DFT results

Compound, Case, Method, Remark, Result
O at an interstitial site in amorphous In-Ga-Zn oxide (In:Ga:Zn = 4:1:1 at. ratio), "O_a–O_b peroxo species when q = 0, r(O_a–In) = 2.21, 2.24 Å, r(O_b–In) = 2.16, 2.19, 2.36 Å", HISS, "a learned potential made the glass; not checked against measurements, and a related check on crystals missed; a single hole may be bound too weakly; one site in one model; includes a lasting rearrangement of the glass", E_CBM - E(0/−) 0.59 eV; E_CBM - E(−/2−) 1.45 eV; E(0/−) - E_VBM 2.51 eV; E(−/2−) - E_VBM 1.65 eV
interstitial H in amorphous In2O3, mean over samples, DD-PBE0, "a learned potential made the glass; not checked against measurements; some of its traps are shallow in r2SCAN, and may ionise in a larger cell", energy separation EC − ET for the +1/-1 transition between the lowest-energy sites of the two charge states -0.70 eV
N_O defect in a-In-Ga-Zn-O with a cation ratio of In:Ga:Zn = 10:1:1, O site originally coordinated by Ga (1.84 Å) and two In (2.04 and 2.14 Å), HSE06 (relaxed in HSE06), "a learned potential made the glass; not checked against measurements, and a related check on crystals missed; one site in one model", E_CBM - E(+/0) 0.54 eV; E_CBM - E(0/−) 0.73 eV; E(+/−) - E_VBM 1.48 eV; E(+/0) - E_VBM 1.57 eV; E(0/−) - E_VBM 1.38 eV
N_O in low-density a-InGaZnO4 (4.75 g/cm³), O site originally coordinated by Ga (1.82 Å) and two In (2.07 and 2.17 Å), HISS, "a learned potential made the glass; not checked against measurements, and a related check on crystals missed; one site in one model", E_CBM - E(+/−) 1.45 eV; E(+/−) - E_VBM 2.16 eV
interstitial O2 molecule in amorphous In-Ga-Zn oxide (In:Ga:Zn = 1:4:1), "void-adjacent site where it sits as triplet O2 in charge state 0, neither O bonded to a metal", HSE06 (relaxed in HSE06), "a learned potential made the glass; not checked against measurements, and a related check on crystals missed; one site in one model", E_CBM - E(0/2−) 0.39 eV; E_CBM - E(0/−) 0.13 eV; E_CBM - E(−/2−) 0.64 eV
H at an interstitial site in amorphous In-Ga-Zn oxide (In:Ga:Zn = 3:1:2 at. ratio), realization no. 4 of the 168-atom cell, r²SCAN, a learned potential made the glass; not checked against measurements; the RPA puts such levels lower in energy; the trap may ionise in a larger cell, energy separation EC − ET for the +1/-1 transition between the lowest-energy sites of the two charge states -0.98 eV
interstitial O2 molecule in amorphous In-Ga-Zn oxide (In:Ga:Zn = 2:3:1), "void-adjacent site where it sits as triplet O2 in charge state 0, neither O bonded to a metal", DD-PBE0, "a learned potential made the glass; not checked against measurements, and a related check on crystals missed; one site in one model; includes a lasting rearrangement of the glass", E_CBM - E(0/−) 1.06 eV; E_CBM - E(−/2−) 1.09 eV
N_O defect in a-Ga-Zn-O (Ga/Zn = 5/1), "in place of an O atom that had three Ga nearest neighbors at 1.86, 1.89 and 1.98 Å", HSE, "a learned potential made the glass; not checked against measurements, and a related check on crystals missed; a single hole may be bound too weakly; one site in one model; may include the glass's own relaxation", E_CBM - E(+/0) 1.92 eV; E_CBM - E(0/−) 1.62 eV; E(+/0) - E_VBM 1.41 eV; E(0/−) - E_VBM 1.71 eV
interstitial O in amorphous In-Ga oxide (In:Ga = 2:1), "at a site where it rests at charge 0 as a peroxide ion, with O bonded to Ga at 1.96 Å, Ga at 2.23 Å, and O bonded to Ga at 1.96 Å, In at 2.28 Å", HSE06 (relaxed in HSE06), "a learned potential made the glass; not checked against measurements, and a related check on crystals missed; the RPA puts such levels lower in energy; one site in one model", E_CBM - E(0/2−) 0.77 eV
Cl_O defect in a-In-Ga-Zn-O with a cation ratio of In:Ga:Zn = 3:1:1, mean value over the sites, HSE, "a learned potential made the glass; not checked against measurements; some sites trap no further electrons; some of its traps are shallow in r2SCAN, and may ionise in a larger cell", E_CBM - E(+/−) -1.01 eV
F_O defect in a-In-Ga-Zn-O with a cation ratio of In:Ga:Zn = 5:1:6, host O site with Zn/In/Zn/In neighbours originally at 1.99/2.05/2.12/2.31 Å, HISS, a learned potential made the glass; not checked against measurements; one site in one model; includes a lasting rearrangement of the glass, E_CBM - E(+/−) -1.02 eV
N on O's site in amorphous In-Ga oxide (In:Ga = 3:1), mean over sites, DD-PBE0, "a learned potential made the glass; not checked against measurements, and a related check on crystals missed", E_CBM - E(+/−) 0.79 eV; E(+/−) - E_VBM 2.22 eV